Computed values

La2HfO5 (space group #62) was studied in HSE, where its computed least direct gap equals 5.32 eV, its computed band gap with spin-orbit coupling equals 5.31 eV, its density equals 7.19 g/cm³ and its energy above competing phases equals 27 meV/atom.
Within r2SCANh, Dy(OH)2Br (space group #11) is found to have an electronic permittivity of 3.48, a lowest optical vibration at Γ of 72 cm⁻¹ and a highest vibration at Γ, with the longitudinal shift of 3765 cm⁻¹.